First-principles data

DD-r2SCAN gives a substitutional Ti impurity at the Y site (Ti<sub>Y</sub>) in cubic yttrium oxide in Ia-3, no. 206 (on the Y site with 6 O neighbours at a mean 2.28 Å, net spin 1 μB at charge 0 and 2 μB at charge -1) (remark: such barriers missed their lab check, and real ones can be far lower) a ΔE<sub>b</sub> for electron capture, q = 0 (classical, from potential energy curves along the configuration coordinate) of 0.02 eV and a Marcus barrier for electron capture in charge state 0 of 0.03 eV.

DD-r2SCAN predicts that the Cd-vacancy pair (Cd<sub>Ga</sub>–V<sub>Ga</sub>) in hexagonal gallium nitride (net spin 2 μB at charge 0 and 3 μB at charge -1, in a metastable form at charge 0) (remark: the same atoms are lower as another defect; may be a broken-symmetry spin state; the spin is unsure; the carrier's state changes on the way, so the curve is extrapolated; the carrier changes its orbital on the way; from an extrapolated curve; such barriers missed their lab check, and real ones can be far lower) has a ΔE<sub>b</sub> for electron capture, q = 0 (classical, from potential energy curves along the configuration coordinate) of 1.97 eV.

r²SCAN predicts that Sn on In's site next to a vacancy of O in bixbyite In2O3 in Ia-3 (on the In site with 6 O neighbours at a mean 2.19 Å, net spin 0 μB at charge +3 and 1 μB at charge +2) (remark: one charge is never the lowest (negative U); the pair isn't bound at some charges; the host also self-traps holes; such barriers missed their lab check, and real ones can be far lower) has a height of the crossing point above the initial-state minimum in the configuration coordinate diagram, hole capture at q = +2 of 0.22 eV.

HISS gives a substitutional Hg impurity at the Al site (Hg<sub>Al</sub>) in α-alumina (net spin 0 μB at charge -1 and 1 μB at charge -2) (remark: such barriers missed their lab check, and real ones can be far lower) a ΔE<sub>b</sub> for electron capture, q = -1 (classical, from potential energy curves along the configuration coordinate) of 0.01 eV and a Marcus barrier for electron capture in charge state -1 of 0.01 eV.

r²SCAN predicts that the N-vacancy pair (N<sub>As</sub>–V<sub>As</sub>) in ZB gallium arsenide (net spin 0 μB at charge +1 and 1 μB at charge 0) (remark: one charge is never the lowest (negative U); the carrier changes its orbital on the way; from an extrapolated curve; such barriers missed their lab check, and real ones can be far lower) has a ΔE<sub>b</sub> for electron capture, q = +1 (classical, from potential energy curves along the configuration coordinate) of 0.00 eV.

r²SCAN gives Cl on O's site in monoclinic ZrO2 in P21/c (on the O site with 3 Zr neighbours at a mean 2.09 Å, net spin 1 μB at charge +2 and 0 μB at charge +1) (remark: one charge is never the lowest (negative U); one charge would lose its carrier to a band; the host also self-traps holes; from an extrapolated curve; such barriers missed their lab check, and real ones can be far lower) a height of the crossing point above the initial-state minimum in the configuration coordinate diagram, hole capture at q = +1 of 0.33 eV and a Marcus barrier for hole capture in charge state +1 of 0.35 eV.

HISS predicts that N on O's site in cubic Sc2O3 in Ia-3 (net spin 2 μB at charge +3 and 1 μB at charge +2) (remark: one charge is never the lowest (negative U); such barriers missed their lab check, and real ones can be far lower) has a ΔE<sub>b</sub> for electron capture, q = +3 (classical, from potential energy curves along the configuration coordinate) of 2.50 eV, a Marcus barrier for electron capture in charge state +3 of 2.08 eV, a height of the crossing point above the initial-state minimum in the configuration coordinate diagram, hole capture at q = +2 of 0.00 eV and a Marcus barrier for hole capture in charge state +2 of 0.00 eV.

r²SCAN gives an O interstitial (O<sub>i</sub>) in hexagonal lanthanum oxide (net spin 1 μB at charge -1 and 0 μB at charge -2) (remark: one charge is never the lowest (negative U); the host also self-traps holes; from an extrapolated curve; such barriers missed their lab check, and real ones can be far lower) a height of the crossing point above the initial-state minimum in the configuration coordinate diagram, hole capture at q = -2 of 0.00 eV and a Marcus barrier for hole capture in charge state -2 of 0.00 eV.

HISS gives a substitutional Ru impurity at the Zn site (Ru<sub>Zn</sub>) in zincite (zinc oxide) (net spin 5 μB at charge +1 and 4 μB at charge 0) (remark: such barriers missed their lab check, and real ones can be far lower) a ΔE<sub>b</sub> for electron capture, q = +1 (classical, from potential energy curves along the configuration coordinate) of 0.00 eV, a Marcus barrier for electron capture in charge state +1 of 0.00 eV, a height of the crossing point above the initial-state minimum in the configuration coordinate diagram, hole capture at q = 0 of 0.81 eV and a Marcus barrier for hole capture in charge state 0 of 0.75 eV.

HISS predicts that the Si-W pair (Si<sub>Hf</sub>–W<sub>Hf</sub>) in monoclinic hafnium oxide in P2<sub>1</sub>/c, no. 14 (net spin 1 μB at charge +3 and 0 μB at charge +2) (remark: the same atoms are lower as another defect; the host also self-traps holes; such barriers missed their lab check, and real ones can be far lower) has a height of the crossing point above the initial-state minimum in the configuration coordinate diagram, hole capture at q = +2 of 0.11 eV and a Marcus barrier for hole capture in charge state +2 of 0.11 eV.

HSE06 predicts that a Si-site vacancy (V<sub>Si</sub>) in zirconium silicate in I4<sub>1</sub>/amd, no. 141 (net spin 1 μB at charge -1 and 0 μB at charge -2, in a metastable form at charge -2) (remark: one charge is never the lowest (negative U); one vibration describes it poorly; such barriers missed their lab check, and real ones can be far lower) has a ΔE<sub>b</sub> for electron capture, q = -1 (classical, from potential energy curves along the configuration coordinate) of 0.35 eV, a Marcus barrier for electron capture in charge state -1 of 0.07 eV and a Marcus barrier for hole capture in charge state -2 of 0.42 eV.

HSE06 predicts that a substitutional Tc impurity at the Cd site (Tc<sub>Cd</sub>) in cubic cadmium telluride (net spin 4 μB at charge +1 and 5 μB at charge 0) (remark: the spin is unsure; such barriers missed their lab check, and real ones can be far lower) has a ΔE<sub>b</sub> for electron capture, q = +1 (classical, from potential energy curves along the configuration coordinate) of 0.64 eV.

r²SCAN predicts that the S-vacancy pair (S<sub>O</sub>–V<sub>O</sub>) in β-gallium oxide (on the O site with 3 Ga neighbours at a mean 1.91 Å and the O site with 3 Ga neighbours at a mean 1.87 Å, net spin 1 μB at charge +1 and 0 μB at charge 0, in a metastable form at charge +1) (remark: one charge is never the lowest (negative U); the host also self-traps holes; from an extrapolated curve; such barriers missed their lab check, and real ones can be far lower) has a height of the crossing point above the initial-state minimum in the configuration coordinate diagram, hole capture at q = 0 of 0.01 eV.

HISS predicts that an oxygen divacancy (V<sub>O</sub>–V<sub>O</sub>) in HZO in Pc, no. 7 (on the O site with 2 Hf + 1 Zr neighbours at a mean 2.11 Å and the O site with 2 Hf + 2 Zr neighbours at a mean 2.19 Å, net spin 0 μB at charge -2 and 1 μB at charge -3) (remark: one charge is never the lowest (negative U); the carrier changes its orbital on the way; such barriers missed their lab check, and real ones can be far lower) has a ΔE<sub>b</sub> for electron capture, q = -2 (classical, from potential energy curves along the configuration coordinate) of 0.05 eV and a Marcus barrier for electron capture in charge state -2 of 0.05 eV.

HSE06 predicts that Pt on Si's site next to S on Si's site in diamond cubic Si in Fd-3m (net spin 1 μB at charge +1 and 2 μB at charge 0) (remark: the spin is unsure; the carrier changes its orbital on the way; from an extrapolated curve; such barriers missed their lab check, and real ones can be far lower) has a height of the crossing point above the initial-state minimum in the configuration coordinate diagram, hole capture at q = 0 of 0.65 eV.

HSE06 gives a substitutional Tc impurity at the Si site (Tc<sub>Si</sub>) in beta-silicon nitride (net spin 2 μB at charge -5 and 1 μB at charge -6) (remark: an unsure charge correction; such barriers missed their lab check, and real ones can be far lower) a ΔE<sub>b</sub> for electron capture, q = -5 (classical, from potential energy curves along the configuration coordinate) of 0.11 eV and a Marcus barrier for electron capture in charge state -5 of 0.11 eV.

r²SCAN predicts that a substitutional Cr impurity at the Al site (Cr<sub>Al</sub>) in 2H-aluminum nitride (net spin 1 μB at charge +2 and 2 μB at charge +1) (remark: such barriers missed their lab check, and real ones can be far lower) has a height of the crossing point above the initial-state minimum in the configuration coordinate diagram, hole capture at q = +1 of 0.16 eV and a Marcus barrier for hole capture in charge state +1 of 0.16 eV.

HSE06 predicts that a substitutional vanadium impurity at the Si site complexed with a Si-site vacancy in 4H-silicon carbide in P6<sub>3</sub>mc, no. 186 (on the hexagonal site of Si and the quasi-cubic site of Si, net spin 1 μB at charge 0 and 2 μB at charge -1) (remark: the same atoms are lower as another defect; the spin is unsure; may be a broken-symmetry spin state; from an extrapolated curve; such barriers missed their lab check, and real ones can be far lower) has a ΔE<sub>b</sub> for electron capture, q = 0 (classical, from potential energy curves along the configuration coordinate) of 1.96 eV.

DD-r2SCAN gives vanadium (V, which isn't a vacancy) on Ti's site in anatase TiO2 in I41/amd (net spin 0 μB at charge +1 and 1 μB at charge 0) (remark: the carrier changes its orbital on the way; from an extrapolated curve; such barriers missed their lab check, and real ones can be far lower) a ΔE<sub>b</sub> for electron capture, q = +1 (classical, from potential energy curves along the configuration coordinate) of 0.11 eV.

HSE06 gives the O-O pair (O<sub>i</sub>–O<sub>i</sub>) in IGZO in P2/m, no. 10 (with its cations ordered, net spin 1 μB at charge -1 and 0 μB at charge -2) (remark: one charge is never the lowest (negative U); the pair isn't bound at some charges; such barriers missed their lab check, and real ones can be far lower) a ΔE<sub>b</sub> for electron capture, q = -1 (classical, from potential energy curves along the configuration coordinate) of 0.02 eV, a Marcus barrier for electron capture in charge state -1 of 0.01 eV and a Marcus barrier for hole capture in charge state -2 of 0.15 eV.

HISS gives a substitutional Hg impurity at the Mg site (Hg<sub>Mg</sub>) in rock-salt magnesium oxide (net spin 0 μB at charge 0 and 1 μB at charge -1) (remark: such barriers missed their lab check, and real ones can be far lower) a ΔE<sub>b</sub> for electron capture, q = 0 (classical, from potential energy curves along the configuration coordinate) of 0.00 eV and a Marcus barrier for electron capture in charge state 0 of 0.00 eV.

DD-r2SCAN gives C on O's site next to interstitial K in α-quartz SiO2 in P3221 (net spin 1 μB at charge 0 and 0 μB at charge -1) (remark: such barriers missed their lab check, and real ones can be far lower) a ΔE<sub>b</sub> for electron capture, q = 0 (classical, from potential energy curves along the configuration coordinate) of 2.17 eV and a Marcus barrier for electron capture in charge state 0 of 2.15 eV.

HISS predicts that the vacancy-O pair (V<sub>Si</sub>–O<sub>i</sub>) in zinc-blende SiGe (an ordered alloy, net spin 1 μB at charge -1 and 0 μB at charge -2) (remark: the same atoms are lower as another defect; such barriers missed their lab check, and real ones can be far lower) has a ΔE<sub>b</sub> for electron capture, q = -1 (classical, from potential energy curves along the configuration coordinate) of 0.01 eV, a Marcus barrier for electron capture in charge state -1 of 0.01 eV and a Marcus barrier for hole capture in charge state -2 of 1.34 eV.

r²SCAN predicts that a vacancy of P in zinc-blende GaP in F-43m (net spin 0 μB at charge +1 and 1 μB at charge 0) (remark: one charge is never the lowest (negative U); one vibration describes it poorly; the carrier changes its orbital on the way; from an extrapolated curve; such barriers missed their lab check, and real ones can be far lower) has a ΔE<sub>b</sub> for electron capture, q = +1 (classical, from potential energy curves along the configuration coordinate) of 0.20 eV.